Simulation summary

According to GGA-PBEsol, AlB2-type ScB2 (remark: without LO-TO splitting) has a highest Γ-point phonon frequency of 775 cm⁻¹. At the r2SCAN+SOC level, HfTiIr2 (No. 74) shows a formation enthalpy of -0.95 eV atom⁻¹. According to HSE06 hybrid DFT, TiZr3Nb2N6 (P-6m2) has a lowest ω_opt(Γ) (< 0 if imaginary) of 75.04 cm⁻¹. At the HSE06 hybrid DFT level, Mn3Pb (Fm-3m) (remark: not the ground state) shows a volume per atom of 20.1 Å^3/atom. At the r2SCAN meta-GGA level, PtZn2 (I4/mmm) (on the lattice of PtAu2) shows a ρ0λ along c of 7.481 10⁻¹⁶ Ω m². At the GGA-PBEsol level, SrCa4S5 (No. 12) shows a lowest ω_opt(Γ) (< 0 if imaginary) of 101.5 cm⁻¹, a ⟨ε∞⟩ of 5.139 and a long-wavelength refractive index n∞ averaged over polarisation directions of 2.267. At the r2SCAN meta-GGA level, Al2AsSb (No. 156) ((0001) in-plane biaxial strain of +0.5%) shows a lattice parameter a of 4.201 Å, a unit-cell parameter c of 6.888 Å, a crystal density of 3.954 g/cm3, an average nearest-neighbor distance ⟨dNN⟩ of 2.527 Å, a minimum first-shell coordination distance d_min of Al of 2.474 Å and a longest Al bond length in the first coordination shell of 2.675 Å. At the PET-OMAD-S+D3(BJ) (machine-learned potential) level, Sc4Te3SeS3 (No. 5) shows a lowest ω_opt(Γ) (< 0 if imaginary) of -32.48 cm⁻¹. At the r2SCAN meta-GGA level, TiNbMo (No. 74) shows a formation enthalpy of 0.08 eV atom⁻¹. At the HSE06 hybrid DFT level, LiNaAg2Se2 (No. 164) shows a crystal density of 5.347 g/cm3, an average nearest-neighbor distance ⟨dNN⟩ of 2.766 Å, a lattice parameter a of 4.462 Å, a unit-cell parameter c of 7.269 Å and an average distance from the Li site to its 12 nearest neighbors of 2.983 Å. According to HSE06 hybrid DFT, CdHgZn6Te8 (No. 156) has a calculated minimum direct band gap of 1.295 eV. According to PET-OMat-S (machine-learned potential), TiVCo2Bi2 (No. 115) has an elastic tensor component C44 of 37.87 GPa, a Poisson's ratio (Hill) of 0.321, a longitudinal sound velocity vl (polycrystalline) of 4.386 km/s, a transverse elastic wave velocity in the polycrystal of 2.251 km/s and a Debye temperature from elastic constants of 286.2 K.